First-principles data

- amorphous In-Zn oxide (In:Zn = 1:2), metal with a share of the trapped electrons at an O vacancy (charge 0): HSE06 ΔSCF on r2SCAN geometries (remark: not checked against measurements; a learned potential made the glass; some sites may ionize in a larger cell; some sites aren't minima in HSE06; some sites include a lasting rearrangement of the glass) avg. ΔBE(In 3d) (3 sites bonded to 5 O, vs. mean In BE of the defect-free film) -0.60 eV
- amorphous InGaZnO4 (cooled at 3 K/ps), In atom (neighbours O at 2.05, 2.10, 2.16, 2.20 and 2.30 Å; nearest metal Zn at 3.02 Å), defect-free, quenched sample 8: LAK ΔSCF on r2SCAN geometries (remark: not checked against measurements; a learned potential made the glass) In 3d core-level shift (CLS) from the mean In binding energy in the pristine film 0.37 eV
- In-Ga-Zn oxide (amorphous, 2:1:1 metal atomic ratio), metal with a share of the trapped electrons at an O vacancy (charge 0): LAK ΔSCF on r2SCAN geometries (remark: not checked against measurements; a learned potential made the glass; some sites may ionize in a larger cell; some sites include a lasting rearrangement of the glass) mean In 3d core-level binding-energy shift over 29 In sites (relative to the In mean in the defect-free film) -0.28 eV, lowest In 3d binding energy shift among 29 In sites with respect to the In average in the defect-free film -0.93 eV, highest indium 3d binding-energy shift among the 29 sites occupied by indium, with that element's mean in the defect-free film taken as zero 0.16 eV, dispersion (1 s.d.) of indium 3d core-level shifts among the 29 such sites occupied by indium 0.27 eV, avg. ΔBE(In 3d) (5 sites bonded to 3 O, vs. mean In BE of the defect-free film) -0.28 eV, avg. ΔBE(In 3d) (16 sites bonded to 4 O, vs. mean In BE of the defect-free film) -0.21 eV
- a-HfO2/a-In3GaZn2O8 stack, In atom (bonded to 6 O at 2.12 to 2.27 Å; 6.6 Å into the amorphous In3GaZn2O8 from the interface) in a stack: r2SCAN ΔSCF on HSE06 geometries (remark: atoms' shifts narrowly missed their lab check; one small model of the interface) In 3d XPS peak shift towards higher binding energy from the average position inside the amorphous In3GaZn2O8 -0.40 eV
- a-In2O3, In atom (with a share of the trapped electrons; neighbours O at 2.18, 2.19, 2.20 and 2.23 Å; nearest metal In at 2.86 Å; 1.82 Å from the defect) at an O vacancy (charge 0; the missing O was bonded to 3 In; nearest metals In at 1.8 Å, In at 1.8 Å, In at 2.5 Å, In at 3.4 Å and In at 3.7 Å): LAK ΔSCF on r2SCAN geometries (remark: not checked against measurements; a learned potential made the glass) In 3d core-level shift (CLS) from the mean In binding energy in the pristine film 0.21 eV
- In-Ga-Zn oxide (amorphous, 4:2:3 metal atomic ratio), In atom (with a share of the trapped electrons; neighbours O at 2.12, 2.20, 2.21, 2.23 and 2.29 Å; nearest metal In at 2.81 Å; 2.09 Å from the defect) at an O vacancy (charge 0; the missing O was bonded to 3 In; nearest metals In at 1.5 Å, In at 2.1 Å, In at 2.5 Å, Zn at 2.8 Å and Zn at 3.3 Å): LAK ΔSCF on r2SCAN geometries (remark: not checked against measurements; a learned potential made the glass) In 3d core-level shift (CLS) from the mean In binding energy in the pristine film -0.52 eV
- In-Ga-Zn oxide (amorphous, 4:1:1 metal atomic ratio), metal with a share of the trapped electrons at an O vacancy (charge 0): LAK ΔSCF on r2SCAN geometries (remark: not checked against measurements; a learned potential made the glass; some sites may ionize in a larger cell; some sites aren't minima in HSE06; some sites include a lasting rearrangement of the glass) mean In 3d core-level binding-energy shift over 16 In sites (relative to the In mean in the defect-free film) -0.33 eV, lowest In 3d binding energy shift among 16 In sites with respect to the In average in the defect-free film -0.64 eV, highest indium 3d binding-energy shift among the 16 sites occupied by indium, with that element's mean in the defect-free film taken as zero 0.02 eV, dispersion (1 s.d.) of indium 3d core-level shifts among the 16 such sites occupied by indium 0.22 eV, avg. ΔBE(In 3d) (11 sites bonded to 4 O, vs. mean In BE of the defect-free film) -0.39 eV, avg. ΔBE(In 3d) (3 sites bonded to 5 O, vs. mean In BE of the defect-free film) -0.16 eV
- amorphous indium-zinc oxide (5:1 In:Zn), In atom (neighbours O at 2.06, 2.07, 2.13 and 2.16 Å; H at 1.83 Å; nearest metal Zn at 3.04 Å; 1.83 Å from the defect) at an O vacancy holding two H (charge 0; as two H on metals; the missing O was bonded to 3 In; nearest metals In at 2.0 Å, In at 2.1 Å, In at 2.3 Å, In at 2.8 Å and In at 3.3 Å): LAK ΔSCF on r2SCAN geometries (remark: not checked against measurements; a learned potential made the glass) In 3d core-level shift (CLS) from the mean In binding energy in the pristine film -0.02 eV
- In-Ga-Zn oxide (amorphous, 2:1:2 metal atomic ratio), In atom (neighbours O at 2.08, 2.09, 2.10, 2.11 and 2.15 Å; nearest metal Ga at 2.95 Å), defect-free, melt-quenched sample 1: HSE06 ΔSCF on r2SCAN geometries (remark: not checked against measurements; a learned potential made the glass) In 3d core-level shift (CLS) from the mean In binding energy in the pristine film -0.40 eV
- In-Ga-Zn oxide (amorphous, 10:1:1 metal atomic ratio), In atom (with a share of the trapped electrons; neighbours O at 2.13, 2.15, 2.18 and 2.59 Å; nearest metal In at 2.91 Å; 4.44 Å from the defect) at interstitial H (charge -1; as a hydroxyl; nearest metals Ga at 2.4 Å, In at 2.4 Å, Zn at 2.6 Å, In at 2.8 Å and In at 3.1 Å): LAK ΔSCF on r2SCAN geometries (remark: not checked against measurements; a learned potential made the glass; metals trap two of the electrons, and in HSE06 such forms are almost never as stable as charge +1; includes a lasting rearrangement of the glass; without the cell's charged background, about 0.2 eV higher per unit of positive charge) In 3d core-level shift (CLS) from the mean In binding energy in the pristine film -0.20 eV
- amorphous In-Ga-Zn oxide (In:Ga:Zn = 5:1:3), nearest metal to an H on metal at interstitial H (charge -1): r2SCAN ΔSCF (remark: not checked against measurements; a learned potential made the glass; without the cell's charged background, about 0.2 eV higher per unit of positive charge; some sites include a lasting rearrangement of the glass; most sites probably have a lower form) mean In 3d core-level binding-energy shift over 9 In sites (relative to the In mean in the defect-free film) -0.21 eV, lowest In 3d binding energy shift among 9 In sites with respect to the In average in the defect-free film -0.49 eV, highest indium 3d binding-energy shift among the 9 sites occupied by indium, with that element's mean in the defect-free film taken as zero 0.02 eV, mean Zn 2p core-level binding-energy shift over 7 Zn sites (relative to the Zn mean in the defect-free film) -0.12 eV, lowest Zn 2p binding energy shift among 7 Zn sites with respect to the Zn average in the defect-free film -0.30 eV, highest zinc 2p binding-energy shift among the 7 sites occupied by zinc, with that element's mean in the defect-free film taken as zero 0.14 eV
- amorphous indium-gallium oxide (1:1 In:Ga), In atom (with a share of the trapped electrons; neighbours O at 2.15, 2.23, 2.31, 2.48, 2.56 and 2.58 Å; nearest metal In at 2.87 Å; 3.04 Å from the defect) at interstitial H (charge -1; as a hydroxyl; nearest metals In at 2.7 Å, In at 2.7 Å, Ga at 2.9 Å, In at 3.0 Å and In at 3.0 Å): HSE06 ΔSCF on r2SCAN geometries (remark: not checked against measurements; a learned potential made the glass; metals trap two of the electrons, and in HSE06 such forms are almost never as stable as charge +1; without the cell's charged background, about 0.2 eV higher per unit of positive charge) In 3d core-level shift (CLS) from the mean In binding energy in the pristine film -0.44 eV